Simulation summary

formula & case & method & remark & log10(R_W(110)/R_Si3N4) for uptake at 150 °C & log10(R_W(110)/R_Si3N4) for uptake at 250 °C & log10(R_W(110)/R_Si3N4) for uptake at 350 °C \\
\hline
clean W(110) vs. a-Si3N4, σ(NH2) = 4.3 nm⁻², σ(NH) = 4.3 nm⁻² & initial uptake of bis(tert-butylimido)bis(dimethylamido)molybdenum after the inhibitor bis(dimethylamino)dimethylsilane (100 Pa; a layer with a one-molecule gap in each cell wherever it stays), at 10 Pa precursor & transition-state theory on optB88-vdW//r2SCAN+rVV10 (no better than guessing on published processes) & r2SCAN+rVV10 missed its lab check on sticking probabilities; first steps on ideal surfaces, not a film's selectivity; one patch of a glass that a learned potential made; the slab has a lower form; this approach missed its lab check on selectivity; uptake on W(110) may be too high & 2.8 & 4.0 & 4.8 \\